ordered W0.5Mo0.5S1.5Se0.5 in P3m1, no. 156, +3.6% axial strain in the [0001] direction; Hartree-Fock; calculated minimum direct band gap: 5.631 eV
Li2BeSi in F-43m; evGW@r2SCAN; calculated minimum direct band gap: 1.508 eV
rhombohedral KNbO3 in R3m, no. 160, +4.5% [11-20]/[1-100] shear strain; r2SCANh; calculated minimum direct band gap: 4.223 eV; E(ε) − E(0): 6.147 meV atom⁻¹; σ_shear: 3.494 GPa
K2BaMo2O8 in R-3m, no. 166; r2SCAN+D3(BJ)-ATM; calculated minimum direct band gap: 5.027 eV
FeSi2 in P42/mnm, no. 136; evGW0@r2SCAN; calculated minimum direct band gap: 1.003 eV [experiment: FeSi2 (β, Cmce): smallest direct gap = 0.87 eV (single crystal, 300 K, p-type, from fit to temperature dependence, optical absorption)]
ZrSiC2 in R3m; DFT (PBEsol); calculated minimum direct band gap: 0.880 eV
ScAlO3 in Pm-3m, no. 221; AM05; calculated minimum direct band gap: 2.290 eV
La2LuAlO6 in P21/c, no. 14; HSE06 hybrid DFT; calculated minimum direct band gap: 6.215 eV